Simulation summary

According to r2SCAN with HSE06 band edges + a polaron self-interaction correction, substitutional Ga on the Si site (GaSi) in α-quartz SiO2 (remark: this method missed its lab check on levels) has a zero-phonon line (ZPL) for electron capture at q = 0 of 5.21 eV, a relaxation energy E_rel (electron capture, initial charge 0) of 1.44 eV, an average phonon energy for electron capture in charge state 0 of 82 meV, a lower limit of the Huang-Rhys parameter for electron capture at q = 0 of 17.6, a classical activation energy for non-radiative electron capture by a centre of charge 0 of 2.47 eV and a 300 K emission peak width (FWHM) for capture of a CBM electron by the 0 charge state of 0.84 eV.

At the PBE0-D3(BJ)//ωB97X-D3(BJ) level, the NbH2 + H⁺ + 2e⁻ channel in the electron ionization of gas-phase NbH3 (remark: not checked against measurements; a structure keeps a stray imaginary mode) shows a minimum energy thermochemically required for the reaction at 0 K of 16.26 eV.